Calculated properties

## Mn6Co5Pt(001) surface (Immm), 18.2 Å thick layer
HSE results
D(E) averaged from about 0.2 eV below to about 0.2 eV above EF: 0.433 states/eV per atom
near-EF spin polarization: -42.48 %
maximum local spin moment: 4.036 μB

## Ni2CuAl(100) surface (I4/mmm), 7.4 Å thick layer
GGA-PBEsol results
D(E) averaged from about 0.2 eV below to about 0.2 eV above EF: 0.553 states/eV per atom

## Y3CuZn2 (P4/mmm)
r2SCAN+SOC results
D(E) averaged from about 0.2 eV below to about 0.2 eV above EF: 0.756 states/eV per atom

## BaRu2As2, (101) film, about 8 Å thick (on the ordered crystal's own axes)
GGA-PBEsol results
D(E) averaged from about 0.2 eV below to about 0.2 eV above EF: 0.945 states/eV per atom

## Hf3Zr2CN4(110) surface (I4/mmm), 9.1 Å thick layer
HSE results
D(E) averaged from about 0.2 eV below to about 0.2 eV above EF: 0.254 states/eV per atom

## HfZrSeTe3 (Cm), free-standing 2D crystal, 1L
r²SCAN results
D(E) averaged from about 0.2 eV below to about 0.2 eV above EF: 0.134 states/eV per atom

## SrIn5(10-10) surface (P6/mmm), 9.0 Å thick layer
LDA results
D(E) averaged from about 0.2 eV below to about 0.2 eV above EF: 0.441 states/eV per atom

## Ru2CuAl3(100) surface (P4/nmm), 4.2 Å thick layer
r²SCAN results
D(E) averaged from about 0.2 eV below to about 0.2 eV above EF: 0.644 states/eV per atom

## W3Cr(110) surface (Fm-3m), 4.4 Å thick layer
LDA results
remark: doubtful
D(E) averaged from about 0.2 eV below to about 0.2 eV above EF: 1.032 states/eV per atom

## NbNi2Sn (Fm-3m), (110) surface, 8.7 Å film
GAM results
D(E) averaged from about 0.2 eV below to about 0.2 eV above EF: 0.621 states/eV per atom

## La2HfZrPt2 (Ibam), (001) surface, 9.3 Å film
v2-sregTM results
D(E) averaged from about 0.2 eV below to about 0.2 eV above EF: 1.119 states/eV per atom

## TiTaNbRu3(110) surface (P4mm), 8.6 Å thick layer
r2SCAN+SOC results
remark: doubtful
D(E) averaged from about 0.2 eV below to about 0.2 eV above EF: 0.839 states/eV per atom

## NiGe4 (P4/nbm)
vdW-DF-C09 results
remark: doubtful
D(E) averaged from about 0.2 eV below to about 0.2 eV above EF: 0.357 states/eV per atom

## La2NiCuGe2 (P-6m2)
HSE results
D(E) averaged from about 0.2 eV below to about 0.2 eV above EF: 0.297 states/eV per atom

## SrMg2Y (P4/mmm)
optB88-vdW results
D(E) averaged from about 0.2 eV below to about 0.2 eV above EF: 1.061 states/eV per atom
mean magnitude of the group velocity on the Fermi surface: 2.674 10⁵ m/s

## SrRuGa, (101)-oriented film, thickness ≈ 8 Å, indices referred to the ordered cell
LDA results
remark: doubtful
D(E) averaged from about 0.2 eV below to about 0.2 eV above EF: 0.539 states/eV per atom

## BaTiPt(101) surface (P4/nmm), 11.6 Å thick layer
MS-PBEl results
D(E) averaged from about 0.2 eV below to about 0.2 eV above EF: 1.264 states/eV per atom

## LaNbSi3 (P63/mmc)
GGA-PBEsol results
D(E) averaged from about 0.2 eV below to about 0.2 eV above EF: 0.493 states/eV per atom
G_Hill: 83.89 GPa
isotropic Young's modulus in the Voigt–Reuss–Hill (VRH) scheme: 205.4 GPa
elastic modulus C11: 248.6 GPa
elastic modulus C12: 79.60 GPa
elastic modulus C13: 61.88 GPa

## SrCo2GeN(100) surface (Cmcm), 7.8 Å thick layer
HSE results
D(E) averaged from about 0.2 eV below to about 0.2 eV above EF: 0.391 states/eV per atom

## Hf2Co2Au(100) surface (P4/mbm), 10.4 Å thick layer
r²SCAN results
D(E) averaged from about 0.2 eV below to about 0.2 eV above EF: 0.979 states/eV per atom

## Ta2W(110) surface (Cmcm), 9.4 Å thick layer
r²SCAN results
D(E) averaged from about 0.2 eV below to about 0.2 eV above EF: 0.900 states/eV per atom

## La3Pt2NiSn3, (10-10)-oriented film, film thickness ~13 Å, plane indexed on the ordered lattice, Y replacing the outermost La atoms
SOGGA results
D(E) averaged from about 0.2 eV below to about 0.2 eV above EF: 0.530 states/eV per atom

## YScPt2(110) surface (Fm-3m), 9.5 Å thick layer
HSEsol results
D(E) averaged from about 0.2 eV below to about 0.2 eV above EF: 0.470 states/eV per atom

## SrLa5In6 (Immm), (001) surface, 8.3 Å film
GGA-PBEsol results
D(E) averaged from about 0.2 eV below to about 0.2 eV above EF: 1.361 states/eV per atom

## Cu3Sn (P63/mmc)
LDA results
D(E) averaged from about 0.2 eV below to about 0.2 eV above EF: 0.258 states/eV per atom

## Ti4WRu3 (P4/mmm)
r²SCAN results
D(E) averaged from about 0.2 eV below to about 0.2 eV above EF: 0.497 states/eV per atom

## RuPdZnGa (F-43m), (110) surface, 6.4 Å film
GGA-PBEsol results
D(E) averaged from about 0.2 eV below to about 0.2 eV above EF: 0.684 states/eV per atom

## GdPt2In, (10-10)-oriented film, thickness t ≈ 8 Å
GGA-PBEsol results
D(E) averaged from about 0.2 eV below to about 0.2 eV above EF: 0.668 states/eV per atom
near-EF spin polarization: -21.85 %
maximum local spin moment: 6.923 μB

## AuCu2In4 (C2/m), (100) surface, 10.7 Å film
LDA results
remark: doubtful
D(E) averaged from about 0.2 eV below to about 0.2 eV above EF: 0.416 states/eV per atom

## LaAl2C2(10-11) surface (P-3m1), 5.5 Å thick layer
GGA-PBEsol results
D(E) averaged from about 0.2 eV below to about 0.2 eV above EF: 0.423 states/eV per atom

## UPtAl(10-10) surface (P-62m), 11.9 Å thick layer
LDA results
D(E) averaged from about 0.2 eV below to about 0.2 eV above EF: 2.319 states/eV per atom
near-EF spin polarization: 67.36 %
maximum local spin moment: 2.154 μB

## TaRu3Co2Al4 (Amm2), (010) surface, 4.2 Å film
HSE results
D(E) averaged from about 0.2 eV below to about 0.2 eV above EF: 0.337 states/eV per atom
near-EF spin polarization: 23.90 %
maximum local spin moment: 1.923 μB